Computed values

| Compound | Symmetry | System | Theory | Remark | Result |
|---|---|---|---|---|---|
| wurtzite CdSe | P6₃mc | Zn interstitial (Znᵢ), with the pure elements as reservoirs | rev-vdW-DF2 with HSE06 band edges | a lower state may be missing; the guest may have taken a host atom's site; not checked against measurements | formation energy with Fermi level in mid gap 0.30 eV; most stable charge with Fermi level in mid gap 2 e |
| α-cristobalite SiO₂(101) slab with single (Q3) silanols at a coverage of 4.9 nm⁻² | - | C atom (in C3H7AlO; bonded to H, O and 2 C) of the adsorbed product of the step O-AlMe(OiPr)* + H → O-Al(OiPr)* + CH4 (earlier: AlMe2(OiPr) monomer binds at O-H and loses Me as CH4), coverage 0.61 per nm² | r2SCAN ΔSCF on r2SCAN+rVV10 geometries | its lab check passed, but had no case like this; the product may have lower forms | core-level C 1s binding energy (from the vacuum level of the adsorbate-free surface, calibrated to one measured line) 291.75 eV |
| w-AlN | - | Cr at the Al position (Cr_Al) | DFT-HSE06 | this method missed its lab check | lowest stable charge -2 e |
| clean TiN(100) surface | - | reaction HfCl4 → HfCl3* + Cl* at a full inhibitor layer of aniline (bound by aniline → C6H6N* + ½ H2; 4.5 per nm²), 1.78 nm² cell, gas at 10 Pa | transition-state theory on r2SCAN+rVV10 | not checked against measurements; from a constrained structure, not a true saddle; other bonds change too; the inhibitors move aside, over an unknown barrier; with estimated vibrations | log10 of the net rate per site in s⁻¹, ignoring competing reactions (150 °C) -12.2; log10 of the net rate per site in s⁻¹, ignoring competing reactions (250 °C) -10.1; log10 of the net rate per site in s⁻¹, ignoring competing reactions (350 °C) -8.6 |
| reaction Mo((CH3)3CN)2(N(CH3)2)2(g) + Si2H6(g) → MoSi2(s) + 2 CH3C(CH2)CH3(g) + 2 CH3NCH2(g) + 5 H2(g) + N2(g) | - | - | rev-vdW-DF2 | this method missed its lab check, putting depositions too far uphill | electronic reaction energy 2.04 eV; reaction free energy with each gas at 1 bar (200 °C) -3.90 eV; reaction free energy with each gas at 1 bar (300 °C) -4.96 eV; reaction free energy with each gas at 1 bar (400 °C) -6.02 eV |
| amorphous InGaZnO4 (cooled at 3 K/ps) | - | Zn atom (neighbours O at 1.88, 1.91, 2.08 and 2.39 Å; nearest metal Zn at 3.08 Å; 2.67 Å from the defect) at interstitial H (charge +1; as a hydroxyl; nearest metals Zn at 2.6 Å, Ga at 2.6 Å, Zn at 2.7 Å, In at 2.8 Å and In at 3.2 Å) | r2SCAN ΔSCF | not checked against measurements; a learned potential made the glass; includes a lasting rearrangement of the glass; without the cell's charged background, about 0.2 eV higher per unit of positive charge | core-level Zn 2p binding-energy shift (relative to its element's mean in the defect-free film) 0.70 eV |
| SiO₂/4H-SiC (polar faces) | - | O atom (bonded to 2 Si at 1.63 to 1.64 Å with an angle of 148°; 5.5 Å into the amorphous SiO2 from the interface at the Si face (0001) of 4H-SiC) in a stack | HSE06 ΔSCF | atoms' shifts narrowly missed their lab check; one small model of the interface | core-level O 1s binding-energy shift (relative to the mean line inside the amorphous SiO2) 0.11 eV |
| MoPt | Pmma | r2SCAN structure, axes b < a < c | DFT-r2SCAN | - | ballistic conductance per area (across the (001) plane) 0.454 ×10¹⁵ S/m²; ballistic conductance per area (across the (100) plane) 0.750 ×10¹⁵ S/m²; ballistic conductance per area (across the (010) plane) 0.842 ×10¹⁵ S/m²; ballistic conductance per area (across the (110) plane) 0.897 ×10¹⁵ S/m²; ballistic conductance per area (across the (101) plane) 0.667 ×10¹⁵ S/m²; ballistic conductance per area (across the (011) plane) 0.804 ×10¹⁵ S/m² |
| β-Si₃N₄ (0001) with surface densities of 6.0 nm⁻² for NH₂ and 6.0 nm⁻² for NH | - | surface N atom (bonded to Si, and to Mo of the adsorbate; accepting an H bond from N; level with the adsorbate-free surface's top heavy atom) beside the adsorbed product of the step N-MoF5* + NH3 → N-MoF4(NH2)* + HF (earlier: MoF6 binds at N-H and loses F as HF), coverage 0.67 per nm² | r2SCAN on r2SCAN+rVV10 geometries | the product may have lower forms; less sure, as electrons probably drifted into a level that the hole pulls down | Bader charge of N (with the core hole, counting its charge) -1.24 e |
| MgCl₂ (101̄4) | - | reaction Mg(acnac)* + Cl* → Mg vacancy + MgCl(acnac)(g) (acnac = 4-iminopent-2-en-2-olate) at a top Mg atom (originally bonded to 5 Cl), 1.56 nm² cell | ωB97M-V//r2SCAN+rVV10 | not checked against measurements | desorption energy of the etch product 2.95 eV |
| hydrogenated amorphous carbon (a-C:H) with 36% H (modelled as C96H54) | - | one CH4 molecule, at one cell's lowest site, centred 2.25 Å from the nearest atom of the undisturbed glass, closest contact H to H 1.80 Å, at rest | r2SCAN+rVV10 | the glass is a bond-switching model | harmonic wavenumber of the guest with the glass held still (highest mode) 3180 cm-1; harmonic wavenumber of the guest with the glass held still (2nd highest mode) 3150 cm-1; harmonic wavenumber of the guest with the glass held still (3rd highest mode) 3120 cm-1; harmonic wavenumber of the guest with the glass held still (4th highest mode) 3010 cm-1; harmonic wavenumber of the guest with the glass held still (5th highest mode) 1540 cm-1; harmonic wavenumber of the guest with the glass held still (6th highest mode) 1540 cm-1 |
| 4H-SiC | - | defect pair of vanadium at the Si position and a H interstitial, 4H polytype, charge +1, C1 but nearly Cs symmetry, atom: the defect's H, with 1 C and 1 V as neighbours | DFT-r2SCAN | - | on-site force constant (stiffest axis, with all other atoms held) 32.9 eV/Å²; on-site force constant (middle axis, with all other atoms held) 2.39 eV/Å²; on-site force constant (softest axis, with all other atoms held) 1.22 eV/Å²; harmonic zero-point energy with H less that with D 76 meV |